Calculated properties

Q: What does HISS give for interstitial H near the monoclinic HfO₂(001)/amorphous SiO₂ interface (0.6 Å into the monoclinic HfO2 from interface 2, bonded to 1 O at charge +2, bonded to 1 Hf + 1 Si at charge -1) (remark: one site in one model; a metastable level in HSE06; a lower state of another sort isn't counted; the H stays a proton, with its electrons on the stack's own atoms; its depth differs with its charge; the same calculation in HSE06 missed its lab check)?
A: The transition level above valence band of monoclinic HfO2 (+1/0) is 5.79 eV and the transition level above valence band of monoclinic HfO2 (0/-1) is 3.89 eV.